MnBi2AlO6 (R3); r2SCAN; theoretical band gap: 0.00 eV